{"compound": "F-43m CuI(100) on I-42d CuBSe2(110)", "method": "r2SCAN+rVV10", "work of separation [J/m²]": 0.191, "shortest distance across [Å]": 2.37, "interface dipole [eV]": 1.08}
{"compound": "CrO₂(110)/NbB₂(101̄1)", "method": "r2SCAN+rVV10", "work of separation [J/m²]": 2.15, "shortest distance across [Å]": 1.37, "contact potential [eV]": 1.65}
{"compound": "YF₃(010)/ZrS₃(001)", "method": "r2SCAN+rVV10", "work of separation [J/m²]": 0.272, "shortest distance across [Å]": 2.95, "interface dipole [eV]": 0.293}
{"compound": "Cu(100)/YAlO₃(100)", "method": "r2SCAN+rVV10", "remark": "this method failed a lab check: work of separation", "work of separation [J/m²]": 1.25}